Simulation summary

AlInSe3 quintuple layer of α-In2Se3 type (Se-In-Se-Al-Se from the top), polar form with its fourfold metal at the bottom, uniform polarization reversal at fixed lattice, starting from fourfold metal below and sixfold above, s = path length over all atoms / r²SCAN+rVV10 (remark: not checked against measurements) / energy relative to the start at s = 4.73 Å 193.9 meV per 5-atom cell